With r²SCAN+rVV10//rev-vdW-DF2, we obtain for O2* dissociation to 2 O* on Rh(211) pre-covered with 16.9 O atoms/nm² (surface cell area 1.07 nm²) (remark: not checked against measurements; the surface itself rearranges; the energy of spin polarization is rev-vdW-DF2's; the layer rearranges into a higher form than its reference, and a lower one may exist; an adsorbed state may be short-lived; the layer has a lower arrangement that the search missed; may include a further rebuilding of the surface; the layer is metastable; the products may have a lower form, or attract; the slab's lower magnetic state isn't used) a ΔE of reaction with adsorbates at infinite separation of -0.09 eV. With optB88-vdW//rev-vdW-DF2, we obtain for the reaction cyclo[C(CH2CH3)(SiH)CHCHCHCH]* → cyclo[C(CH2CH3)(Si)CHCHCHCH]* + H* on Ni/Si-terminated NiSi(111) (remark: not checked against measurements; the surface itself rearranges) a ΔE of reaction with adsorbates at infinite separation of -0.44 eV. With r²SCAN+rVV10, we obtain for the etch step *AlF2 + *F → AlF3(g) (the Al is an adatom, and takes F from the terrace) on NiAl(110) surface carrying 9.7 F atoms per nm² on its terrace (0.92 nm² surface cell) (remark: not checked against measurements) a reaction energy to the adsorbed product in its lowest form found of -0.99 eV. Calculations on CH3CH2OH* → CH2CH2OH* + H* on Mo(110) already carrying 10.7 × 10¹⁴ F adatoms/cm² (surface cell area 1.12 nm²) with r²SCAN+rVV10//rev-vdW-DF2 (remark: not checked against measurements; the layer has a lower arrangement that the search missed) yield a ΔE of reaction with adsorbates at infinite separation of -0.12 eV. With RPBE//rev-vdW-DF2, we obtain for H–N bond cleavage in adsorbed NH, leaving H* and N*, on CoAl(110) with mixed Al/Co termination (remark: not checked against measurements) a ΔE of reaction with adsorbates at infinite separation of -0.02 eV. Calculations on the reaction [C4H9S]* + Hf(NEtMe)4 → NEtMe* + [C4H9S]Hf(NEtMe)3* (Hf(NEtMe)4 = tetrakis(ethylmethylamido)hafnium) at a full inhibitor layer of butanethiol (bound by BuSH → C4H9S* + ½ H2; 6.1 per nm²) on clean Cu(111) (1.48 nm² supercell) with r²SCAN+rVV10 (remark: not checked against measurements; a product has no bond to the surface, and might desorb; a surface atom is drawn up, over an unknown barrier) yield a final-state energy with products adsorbed, relative to reactants at infinite separation of 2.14 eV. Calculations on the elementary step Al(CH3)3Cl* + * → Al(CH3)2Cl* + CH3* on W(110) with rev-vdW-DF2 (remark: this method puts whole depositions too far uphill; a bond is so stretched that an adsorbate may be little more than its pieces) yield a ΔE of reaction with adsorbates at infinite separation of -0.26 eV. Calculations on the CH3N(CH2)CH2* fragmentation step giving CH3NCH2* + CH2* on an Al3Sc(111) slab with an Al/Sc mixed termination with optB88-vdW//rev-vdW-DF2 (remark: not checked against measurements) yield a ΔE of reaction with adsorbates at infinite separation of -0.93 eV.